First-principles data

dissociative (e,2e) ionization of gas-phase Co(C2H4) to Co⁺ and neutral C2H4 | PBE0-D3(BJ)//ωB97X-D3(BJ) (remark: not checked against measurements; a ground state's spin is unsure) | thermochemical threshold at 0 K 8.40 eV
single interstitial Ga atom in a-SiBCN:H with 8% H, q = +1, cell-to-cell mean | PBEsol on r2SCAN geometries (remark: not checked against measurements; the glass is a bond-switching model; the guest binds to a flaw of the glass in some cells; may be too low, as a lower state was found; a lower path may be missing) | diffusion barrier for 10 Å of travel starting at the global-minimum site 2.05 eV
OH-terminated α-cristobalite SiO2(101) with 4.9 OH nm⁻² as single silanols, reaction O-AlEt2* + H → O-AlEt(CH2CH2)* + H2 (hydrogen abstraction by a radical; following O-H* + AlEt3 → O-AlEt2* + C2H6; the grafted Al is bonded to one O and one OH of the surface), 1.63 nm² supercell | RPBE//r2SCAN+rVV10 (remark: not checked against measurements; no other adsorption site was searched) | energy change on reactant adsorption (adsorbed minus separated) 0.09 eV
reaction Ti(N(CH3)2)2* → Ti(CH3NCH2)(N(CH3)2)* + H* on Al-terminated γ-TiAl(110) | harmonic transition-state theory on RPBE//rev-vdW-DF2 (remark: the barrier may be too low, as DFT didn't follow the whole path) | log10 of the reverse rate constant in s⁻¹ at 300 °C, per site at unit coverages 6.9